DFT results

| formula | system | theory | remark | quadrupole coupling constant C_Q of ¹¹⁵In [MHz] |
|---|---|---|---|---|
| amorphous multicomponent oxide with In, Ga and Zn cations in a mole ratio of 10:1:1 | In atom (bonded to 6 O; 2.67 Å from the defect) at interstitial H (charge -1; as a hydroxyl; nearest metals In at 2.7 Å, In at 2.8 Å, Zn at 2.9 Å, In at 3.2 Å and In at 3.3 Å) | HSE06 on r2SCAN geometries | such values missed their lab check, which had only other elements; a learned potential made the glass; it may ionize in a larger cell; metals trap two of the electrons, and in HSE06 such forms are almost never as stable as charge +1 | 192 |
| amorphous multicomponent oxide with In, Ga and Zn cations in a mole ratio of 3:2:1 | In atom (bonded to 6 O at 2.10 to 2.24 Å), quenched sample no. 4, free of defects | r2SCAN with semicore states | such values missed their lab check, which had only other elements; a learned potential made the glass | 181 |